Crystal; Space group; System; Functional; Remark; Electron band mass [mₑ]; expt.
CBr3F3Ge; C2/m; at 4 GPa; optB88-vdW; -; 1.42; -
C4H12Cl2PtS2; P2_1/c; -; DFT (LDA); -; 1.23; -
C7H8N4Te; P2_1; -; rVV10; doubtful: the cell isn't fully relaxed; 4.53; -
4H-SiC; P63mc; -; GLLB-SC; -; 0.36; electron mass 0.36 m_e (4H, conductivity)
AlAsSSe3; P1; -; HISS+SOC; -; 0.58; -
kesterite Cu2ZnSnS4; -; at 8 GPa; DFT-r2SCAN; -; 0.15; -
C10H8BrSb3O2; P2_1/m; -; DFT (LDA); doubtful; 1.81; -
NaCaLuH6; P-6; +1.6% biaxial strain in the (11-20) plane; BEEF-vdW; -; 1.11; -
CsGeO6Cl; P312; -; DFT-r2SCAN; -; 0.75; -
KOsF6; R-3; -; DFT-HSE06; doubtful; 6.14; -
Pb3SnHgSe5; R3m; -; DFT-r2SCAN; -; 0.22; -
ordered CoPSe0.75S0.25; R3; on the lattice of Rh4P4Se3S; DFT-PBEsol; -; 0.69; -
C10H4Cl2N4Se4; P21/c; -; DFT (LDA); doubtful; 0.87; -
C16H22N2O4S; P1; -; HISS; -; 1.86; -
Li2HgGeS2Se2; Fmm2; -; WC; -; 0.17; -
LaAlHfO5; C2/c; -; DFT-PBEsol; -; 0.63; -